Computed values

HSE06 on r2SCAN+rVV10 geometries run on orthorhombic antipolar HfO2 (space group No. 61, Pbca) containing scandium on 6.25% of its cation sites and charge-balancing oxygen vacancies on 1.56% of its O sites, epitaxially strained to the (001) plane of the polar phase at -2% biaxial strain, in its own lowest-energy orientation, single Hf30Sc2O63 SQS (remark: not checked against measurements) finished: highest occupied level relative to that of the polar Pca2_1 film, aligned at the anions = -0.19 eV, CBM relative to the polar Pca21 film's CBM, anion-aligned = -0.04 eV
HSE06 on r2SCAN+rVV10 geometries run on Sc-doped monoclinic ZrO2 (P21/c) with Sc on 12.5% of cation sites and charge-compensating vacancies on 3.12% of O sites, epitaxially strained to the (001) plane of the polar phase at 0% biaxial strain, in its own lowest-energy orientation, single Zr28Sc4O62 SQS (remark: not checked against measurements) finished: highest occupied level relative to that of the polar Pca2_1 film, aligned at the anions = -0.08 eV, CBM relative to the polar Pca21 film's CBM, anion-aligned = -0.22 eV
HSE06 on r2SCAN+rVV10 geometries run on orthorhombic antipolar ZrO2 (space group No. 61, Pbca) containing neodymium on 6.25% of its cation sites and charge-balancing oxygen vacancies on 1.56% of its O sites, epitaxially strained to the (111) plane of the polar phase at -2% biaxial strain, in its own lowest-energy orientation, single Zr30Nd2O63 SQS (remark: not checked against measurements; 4f levels left out) finished: highest occupied level relative to that of the polar Pca2_1 film, aligned at the anions = -0.07 eV, CBM relative to the polar Pca21 film's CBM, anion-aligned = -0.41 eV
HSE06 on r2SCAN+rVV10 geometries run on Gd-doped monoclinic HfO2 (P21/c) with Gd on 6.25% of cation sites and charge-compensating vacancies on 1.56% of O sites, epitaxially strained to the (111) plane of the polar phase at -1% biaxial strain, in its own lowest-energy orientation, single Hf30Gd2O63 SQS (remark: not checked against measurements; the monoclinic phase is strongly distorted; 4f levels left out) finished: highest occupied level relative to that of the polar Pca2_1 film, aligned at the anions = -0.01 eV, CBM relative to the polar Pca21 film's CBM, anion-aligned = 0.70 eV